Calculated properties

formula; system; functional; remark; intensity-weighted band center in the harmonic approximation [cm^-1]
OH-terminated α-cristobalite SiO2(101) with 4.9 single Si-OH groups per nm²; band of the antisymmetric deformation of CH3 bonded to Si (6 modes per cell) at the reacting site before the step O-SiMe3* + MoO2Cl2 → O-MoO2Cl* + SiMe3Cl (earlier: SiMe3(NMe2) binds at O-H and loses NMe2 as HNMe2), in-plane cell area of 1.6 nm²; rev-vdW-DF2; such values missed their lab check in r2SCAN+rVV10; 1414
β-Si3N4(0001) with 6.0 NH2/nm² and 6.0 NH/nm²; band of the Si-N stretch of NH2 bonded to Hf and Si (4 modes per cell) at the reacting site before the step N-HfCl(NH2)2* + NH3 → N-Hf(NH2)3* + HCl (earlier: HfCl4 binds at N-H and loses Cl as HCl, then NH3 replaces the grafted group's Cl with NH2, releasing HCl (twice)), in-plane cell area of 1.5 nm²; GGA-PBEsol; "such values missed their lab check in r2SCAN+rVV10; less sure, as it couples to atoms that were held"; 786